Calculated properties

PBEsol gives MoNbSi4 (C2/m, #12) (external pressure of 1.5 GPa) a softest optical mode frequency at q = 0 (negative if unstable) of 198.0 1/cm.